According to PBE+U, Gd$_3$Ge$_2$Si$_3$ [P-62c, no. 190] has a net magnetization of 0.0 Bohr magnetons per atom.
According to DFT-PBE, niobium manganese germanide (Nb$_6$Mn$_{16}$Ge$_7$) [Fm-3m, no. 225] has a net magnetization of 0.3 Bohr magnetons per atom.
At the WC level, CuZn5O6 [P3m1] shows a net magnetization of 0.0 Bohr magnetons per atom.
According to DFT-PBEsol, InCoAu2Sn2 [Immm] has a net magnetization of 0.2 Bohr magnetons per atom.